r²SCAN on r²SCAN+rVV10 geometries predicts that a surface C atom (bonded to 3 H, and to Br of the adsorbate; 0.4 Å above the adsorbate-free surface's top heavy atom) beside reacted HBr (split into CH3Br (with CH3 from the slab, with no bond to the surface) and H (on O)) on α-cristobalite SiO2(101) slab carrying 4.9 OCH3 per nm² of surface (adsorbed at an areal density of 0.61/nm²) (remark: other products may be lower) has a ground-state q_Bader(C) of -0.08 e and a C Bader charge (core-hole state, incl. hole charge) of -0.99 e.
ωB97X-D3(BJ) gives the transition state of the gas-phase protolysis SiH(N(CH3)2)3 + CH3SH → SiH(N(CH3)2)2(SCH3) + HN(CH3)2 (singlet-state reaction) an incipient H–N bond distance of 1.10 Å and a Mayer bond order (MBO) of the H–N bond being formed of 0.67.
optB88-vdW//rev-vdW-DF2 predicts that SiI3N(C(CH3)(NCH3))(CH3)* → Me-amd* + SiI3* on the Co/Si-terminated CoSi2(110) surface (Me-amd: N,N'-dimethylacetamidinate) (remark: the same calculation in rev-vdW-DF2 missed its lab check; the saddle is mainly another motion than the bond's breaking; further bonds break past the saddle) has an ETS relative to the gas-phase reactant of -0.79 eV.
PBE0-D3(BJ)/SMD//B3LYP-D4 predicts that aqueous-phase oxidation by the ClO⁻ anion of the Ge–H bond in SiGe modeled as a GeH2(SiH3)–H cluster (single-step oxidation in 1 M etchant, 3 extra water molecules treated explicitly) (remark: this method missed its lab check; the change with temperature is unreliable; B3LYP-D4 and ωB97M-V disagree, so the saddle may be misplaced; only the oxidant's O transfer was searched, and its Cl transfer may be much faster; ωB97M-V's barriers for Ge and SiGe are far above those from measured etch rates) has a log10 of the pseudo-first-order Eyring rate constant per bond in s⁻¹ at 80 °C and 1 mol/L etchant of -4.1.
rev-vdW-DF2//r²SCAN+rVV10 predicts that RuCp2 adsorbed on AlN(10-10), with one OH on each top Al and one H on each top N (coverage 1.08 per nm², intact) (remark: not checked against measurements; the surface is metastable, as it has a lower form) has a binding energy to the surface (negative if bound) of -0.46 eV.
HSE06 predicts that the C(O)–Lu(Hf) center in monoclinic HfO2 (lowest-energy configuration for each charge state) (remark: its two charges lie on unlike sites or axes; not checked against measurements) has a charge-state transition level (2+/3+) referenced to the VBM of 2.68 eV, a pressure coefficient of the (+3/+2) transition level relative to the valence band maximum of -41 meV/GPa and a d[EC − ε(+3/+2)]/dP of 42 meV/GPa.
r²SCAN+rVV10 gives an isolated Y adatom on Ru(0001) (remark: the program warned about an electronic state) a minimum adatom–Ru distance at the TS of the lowest-barrier hop of 2.62 Å, a Δz from the clean surface's topmost atom, at the saddle point of the hop with the lowest activation energy of 2.17 Å, a net atomic charge from Bader analysis at the saddle of the easiest hop of 1.43 e and an absolute Hirshfeld spin moment of the adatom at the saddle point of the easiest hop of 0.00 μ_B.
HSE06 on r²SCAN geometries gives a Ga atom (bonded to 4 O; 2.57 Å from the defect) at interstitial H (charge -1; as H on metal; nearest metals Ga at 1.5 Å, Ga at 2.6 Å, Ga at 2.9 Å, In at 2.9 Å and Ga at 3.0 Å) in amorphous In-Ga oxide (In:Ga = 1:1) (remark: such values missed their lab check; a learned potential made the glass; usually not the lowest form at this charge; includes a lasting rearrangement of the glass) a C_Q(⁷¹Ga) of 35.8 MHz.